Computed values

| compound | space group | case | functional | result |
|---|---|---|---|---|
| SrAuIn2Ge | I4mm | +1% uniaxial strain along [110], other dimensions held | rVV10 | near-Fermi-level density of states (DOS, window half-width ≈ 0.2 eV) 0.295 states/eV per atom; strain energy 0.527 meV/atom; uniaxial stress σ (positive in tension) 0.739 GPa |
| Ta2Nb2CN | P3m1 | (0001) plane strained biaxially by -2% | r2SCAN meta-GGA | near-Fermi-level density of states (DOS, window half-width ≈ 0.2 eV) 0.404 states/eV per atom; strain energy 16.81 meV/atom; average in-plane stress (tensile positive) -10.02 GPa |
| GaB2 | P6/mmm | - | r2SCAN meta-GGA | near-Fermi-level density of states (DOS, window half-width ≈ 0.2 eV) 0.147 states/eV per atom |
| GaAlIn2NAs3 | Pmm2 | - | optB88-vdW | near-Fermi-level density of states (DOS, window half-width ≈ 0.2 eV) 0.060 states/eV per atom |
| Y3IrNi2Al3 | P-62m | - | r2SCAN meta-GGA | near-Fermi-level density of states (DOS, window half-width ≈ 0.2 eV) 0.719 states/eV per atom |
| Nb2TaVC2 | Cm | - | HSE06 hybrid DFT | near-Fermi-level density of states (DOS, window half-width ≈ 0.2 eV) 0.229 states/eV per atom |
| Sr2PtPd3 | R-3m | - | LDA (VWN) | near-Fermi-level density of states (DOS, window half-width ≈ 0.2 eV) 0.561 states/eV per atom |
| SrPt2ZnAl | I-4m2 | - | HSE06 hybrid DFT | near-Fermi-level density of states (DOS, window half-width ≈ 0.2 eV) 0.322 states/eV per atom |
| Rh2Au3 | I4/mmm | - | WC | near-Fermi-level density of states (DOS, window half-width ≈ 0.2 eV) 1.182 states/eV per atom; degree of spin polarisation around E_F -30.39 %; maximum atom-resolved spin moment 0.628 μ_B |
| Si5C3Ge2 | I-4m2 | (001) plane strained biaxially by +0.8% | HSE06 hybrid DFT | near-Fermi-level density of states (DOS, window half-width ≈ 0.2 eV) 0.096 states/eV per atom; average in-plane stress (tensile positive) 1.488 GPa |
| BaY4Ca | P4/mmm | - | HSEsol | near-Fermi-level density of states (DOS, window half-width ≈ 0.2 eV) 1.562 states/eV per atom |
| BiTeSe | C2/m | in the unit cell of SbTeSe | rSCAN | near-Fermi-level density of states (DOS, window half-width ≈ 0.2 eV) 0.385 states/eV per atom |